Simulation summary

Crystal & Functional & Remark & d$_{TS}$(Si-I), breaking bond [Å] & Magnitude of the imaginary frequency at the transition state in the rigid-slab approximation [cm^-1] & Q$_{ads}$^TS (Bader, net) [e] & ΔZPE‡ (forward) [eV] \\
\hline
formation of SiIN(C(CH$_3$)(NCH(CH$_3$)$_2$))(CH(CH$_3$)$_2$)* and I* from SiI$_2$N(C(CH$_3$)(NCH(CH$_3$)$_2$))(CH(CH$_3$)$_2$)* on the CoSi(100) surface terminated by Co and Si atoms & rev-vdW-DF2 & close to its periodic image, so may depend on the cell's size & 3.88 & 27 & -0.34 & -0.01 \\
SiFI$_2$* → SiFI* + I* on Si/Ti-terminated Ti$_5$Si$_3$(0001) & rev-vdW-DF2 & the program warned about an electronic state; the barrier may be far too high, as the path may not begin at the reactant's lowest pose & 3.05 & 28 & -0.95 & -0.02 \\
SiIN(C(CH$_3$)(NCH(CH$_3$)$_2$))(CH(CH$_3$)$_2$)(a) → SiN(C(CH$_3$)(NCH(CH$_3$)$_2$))(CH(CH$_3$)$_2$)(a) + I(a) over NiSi(010) (Ni/Si-terminated, axes b < a < c) & rev-vdW-DF2 & - & 3.08 & 30 & -0.75 & -0.02 \\
SiH$_2$I* → SiH$_2$* + I* on Co/Si-terminated CoSi$_2$(110) & rev-vdW-DF2 & - & 2.96 & 26 & 0.01 & -0.02 \\